Task: estimate the HSE06 on r2SCAN geometries result for an O atom (bonded to 2 In, 1 Ga and 1 Zn; 3.07 Å from the defect) at an O vacancy holding one H (charge +1; as H on metal; the missing O was bonded to 2 Ga and 1 Zn; nearest metals Ga at 1.8 Å, Zn at 1.9 Å, Ga at 2.8 Å, Ga at 3.2 Å and In at 3.5 Å) in amorphous In-Ga-Zn oxide (In:Ga:Zn = 10:1:1) (remark: such values missed their lab check; a learned potential made the glass).
Answer: electric quadrupole coupling constant C_Q of the O-17 nucleus 4.32 MHz

Task: estimate the LAK on r2SCAN geometries result for an O atom (bonded to 3 Ga; 2.67 Å from the defect) at an O vacancy (charge +2; the missing O was bonded to 3 Ga; nearest metals Ga at 2.2 Å, Ga at 2.3 Å, Ga at 2.3 Å, Ga at 3.4 Å and In at 3.4 Å) in amorphous InGaO_x (In/Ga = 1/5) (remark: such values missed their lab check; a learned potential made the glass).
Answer: electric quadrupole coupling constant C_Q of the O-17 nucleus 5.55 MHz

Task: estimate the r²SCAN result for an O atom (bonded to 3 In and 1 Ga; 2.26 Å from the defect) at interstitial H (charge -1; as a hydroxyl; nearest metals Zn at 2.5 Å, In at 2.6 Å, In at 2.7 Å, In at 2.7 Å and In at 2.7 Å) in melt-quenched amorphous InGaZnO₄ (quench rate 3 K/ps) (remark: such values missed their lab check; a learned potential made the glass; metals trap two of the electrons, and in HSE06 such forms are almost never as stable as charge +1; includes a lasting rearrangement of the glass).
Answer: electric quadrupole coupling constant C_Q of the O-17 nucleus -3.82 MHz and quadrupolar asymmetry parameter ηQ 0.55

Task: estimate the r²SCAN result for an O atom (bonded to 2 In and 2 Ga; 2.80 Å from the defect) at interstitial H (charge -1; as a hydroxyl; nearest metals Ga at 2.5 Å, Ga at 2.6 Å, Ga at 2.6 Å, In at 2.8 Å and In at 2.8 Å) in amorphous indium gallium zinc oxide with an atomic ratio of In:Ga:Zn = 3:2:1 (remark: such values missed their lab check; a learned potential made the glass; it may ionize in a larger cell; metals trap two of the electrons, and in HSE06 such forms are almost never as stable as charge +1; includes a lasting rearrangement of the glass).
Answer: electric quadrupole coupling constant C_Q of the O-17 nucleus -2.29 MHz and quadrupolar asymmetry parameter ηQ 0.26